DFT-r2SCAN predicts that diffusion of the Si vacancy along the coincidence interface of tetragonal WSi2(110) with Si-terminated 3C-SiC(111) (matched at 4:9 surface cells, rotated by 0.2°, SiC strained by -1.7% and -2.5%) (remark: this method missed its lab check; an idealized interface) has a migration barrier in the easiest direction minus the bulk's, plus the segregation energy of 0.15 eV.